Calculated properties

Ta2Nb (space group I4/mmm) by vdW-DF-cx → density of states within about 0.2 eV of the Fermi level 1.420 states/eV per atom, mean Fermi velocity 4.821 10⁵ m/s
Rh5Cu(010) surface (space group C2/m), thickness t = 5.6 Å by BEEF-vdW → density of states within about 0.2 eV of the Fermi level 1.842 states/eV per atom
Ir2ZnAl (space group Fm-3m), (110) surface, 12.7 Å film by HISS+SOC (remark: doubtful) → density of states within about 0.2 eV of the Fermi level 0.276 states/eV per atom
Ba3Pb5(110) surface (space group Cmcm), thickness t = 14.0 Å by SG4 → density of states within about 0.2 eV of the Fermi level 0.527 states/eV per atom